Computed values

formula, space group, method, K0 [GPa]
SrFe12O19, P63/mmc, r²SCAN+U, 183
Sc4C2SbSe, P-6m2, r²SCAN, 114
Sc2HfZr6, C2/m, r²SCAN, 85
Rh6Zn5Ge, Cmmm, r²SCAN, 201
YTi2Pt9, P4/mmm, r²SCAN, 229
BaCo₂O₈P₂, No. 147, r²SCAN+U, 78
CaZn₂, No. 194, r²SCAN, 54
C₄KN₄Tl, No. 88, r²SCAN, 10
MoNiPt, Imm2, r²SCAN, 277
AuCa₂Pt, No. 38, r²SCAN, 62
Ba3SrS, Pm-3m, r²SCAN+rVV10, 18
Al₃AuHf₂, No. 166, r²SCAN, 142